Calculated properties

When monoclinic Ba₁₆ZrTi₇Se₃₂ (Cm) is calculated with HSEsol, the calculated E_g^SOC is 2.70 eV, the ρ_calc is 4.97 g/cm³ and the energy above the lowest-energy combination of other phases is 14 meV atom⁻¹.

We ran r2SCANh on rhombohedral HgZn₁₅Ge₁₆O₄₈ (R3) and found that its calculated E_g^SOC is 3.75 eV, its ρ_calc is 6.53 g/cm³ and its energy above the lowest-energy combination of other phases is 28 meV atom⁻¹.

We ran r2SCANh on monoclinic Ag₄₀GeSi₇O₃₂ (Cm) and found that its calculated E_g^SOC is 1.55 eV, its ρ_calc is 7.45 g/cm³ and its energy above the lowest-energy combination of other phases is 2 meV atom⁻¹.

We ran r2SCANh on tetragonal Ag₂₃Au(PO₄)₈ (I4̄) and found that its calculated E_g^SOC is 1.12 eV, its ρ_calc is 6.55 g/cm³ and its energy above the lowest-energy combination of other phases is 21 meV atom⁻¹.

We ran r2SCANh on triclinic Sr₄Mg₄Co₃Sn(PO₄)₈ (P1) and found that its calculated E_g^SOC is 2.91 eV, its ρ_calc is 3.99 g/cm³ and its energy above the lowest-energy combination of other phases is 44 meV atom⁻¹.

When monoclinic Ag₄GaIr₃(SO₄)₈ (C2/m) is calculated with HSE06, the calculated E_g^SOC is 3.64 eV, the ρ_calc is 4.85 g/cm³ and the energy above the lowest-energy combination of other phases is 0 meV atom⁻¹.

We ran HSE06 on monoclinic LaGd₇Ga₈O₂₄ (Cm) and found that its calculated E_g^SOC is 5.60 eV.

When monoclinic Y₁₂In₁₁SbS₃₆ (Pm) is calculated with HSE06+D3, the calculated E_g^SOC is 2.06 eV, the ρ_calc is 3.79 g/cm³ and the energy above the lowest-energy combination of other phases is 138 meV atom⁻¹.